According to PBE, HfMnV (space group Imma) (uniaxial [001] strain of +2%) has a longest distance from Hf to its first shell of neighbours of 3.101 Å and a mean transverse strain of -0.699 %. At the PBE level, HfO4Si (space group Ima2) (uniaxial [100] strain of -0.5%) shows a longest distance from Hf to its first shell of neighbours of 1.954 Å and a mean transverse strain of 0.146 %. According to PBEsol, HfTiN2 (space group C2) (+2.4% biaxial strain in the (001) plane) has a longest distance from Hf to its first shell of neighbours of 2.252 Å and a strain normal to the (001) plane of -1.804 %. According to r2SCAN, HfO8Si2Sn (space group Imm2) has a longest distance from Hf to its first shell of neighbours of 2.062 Å. At the PBE level, Fe2H2HfTi (space group Amm2) (+1.6% biaxial strain parallel to (001)) shows a longest distance from Hf to its first shell of neighbours of 2.362 Å and a strain normal to the (001) plane of -1.676 %. According to PBE, ordered Hf0.5Zr0.5O2 (space group Pmmn) (uniaxial [100] strain of +0.5%) has a longest distance from Hf to its first shell of neighbours of 2.071 Å and a mean transverse strain of -0.171 %. At the PBE level, F8HfNa3 (space group Cmcm) (-1.5% biaxial strain parallel to (010)) shows a longest distance from Hf to its first shell of neighbours of 2.019 Å and a strain normal to the (010) plane of 0.459 %. According to PBE, C2HfTa (space group P2/m) (uniaxial [100] strain of +1.2%) has a longest distance from Hf to its first shell of neighbours of 2.326 Å and a mean transverse strain of -0.260 %. According to PBEsol, ordered Hf0.5Ti0.5Mo (space group P2/m) (at p = 4.5 GPa) has a longest distance from Hf to its first shell of neighbours of 3.197 Å and a change in volume of -2.362 %. According to PBEsol, ordered Hf0.25Ti0.75O2 (space group C2/m) (+3% biaxial strain parallel to (100)) has a longest distance from Hf to its first shell of neighbours of 2.092 Å and a strain normal to the (100) plane of -3.765 %. At the r2SCAN level, Hf5N5O2 (space group C2/m) (-1% uniaxial strain along [010]) shows a longest distance from Hf to its first shell of neighbours of 2.395 Å and a mean transverse strain of 0.213 %. At the PBEsol level, CaAl2HfO6 (space group Imm2) (at 12 GPa) shows a longest distance from Hf to its first shell of neighbours of 2.097 Å and a change in volume of -5.616 %. According to r2SCAN, ordered Hf0.25Zr0.75O2 (space group C2/m) (at p = 16 GPa) has a longest distance from Hf to its first shell of neighbours of 2.150 Å and a change in volume of -5.299 %. At the PBEsol level, m-HfO2 (+1.5% biaxial strain parallel to (001)) shows a longest distance from Hf to its first shell of neighbours of 2.244 Å and a strain normal to the (001) plane of -1.309 %. At the r2SCAN level, BiHf2KO6 (space group Pmm2) shows a longest distance from Hf to its first shell of neighbours of 2.164 Å. At the r2SCAN level, ordered Hf0.75Zr0.25O2 (space group Cmmm) shows a longest distance from Hf to its first shell of neighbours of 2.188 Å. At the r2SCAN level, CHf2Si (space group Pmmn) (at p = 12 GPa) shows a longest distance from Hf to its first shell of neighbours of 2.239 Å and a change in volume of -6.523 %. At the PBE level, Hf2MoSi2Ti (space group P2_1/m) (-1.2% biaxial strain parallel to (010)) shows a longest distance from Hf to its first shell of neighbours of 3.115 Å and a strain normal to the (010) plane of 1.343 %. According to PBE+D3(BJ), ordered Hf0.5Zr0.5Se2 (space group C2/m) (+1% biaxial strain parallel to (100)) has a longest distance from Hf to its first shell of neighbours of 2.678 Å and a strain normal to the (100) plane of -0.394 %. According to r2SCAN, HfIr2Si4Ti (space group Pm) (at p = 4.5 GPa) has a longest distance from Hf to its first shell of neighbours of 2.981 Å and a change in volume of -2.448 %. At the PBEsol level, Hf3O8V (space group C2/m) (uniaxial [010] strain of +3%) shows a longest distance from Hf to its first shell of neighbours of 2.130 Å and a mean transverse strain of -1.025 %. According to PBE, HfS4Sn (space group Cmmm) (+1% biaxial strain parallel to (001)) has a longest distance from Hf to its first shell of neighbours of 2.612 Å and a strain normal to the (001) plane of -0.728 %. According to r2SCAN, ordered Hf0.75Ti0.25O2 (space group P2/m) (at p = 6 GPa) has a longest distance from Hf to its first shell of neighbours of 2.062 Å and a change in volume of -2.421 %. At the PBE level, Hf3Zr2N5 (space group C2/m) (+1.5% biaxial strain in the (001) plane) shows a longest distance from Hf to its first shell of neighbours of 2.307 Å and a strain normal to the (001) plane of -0.963 %.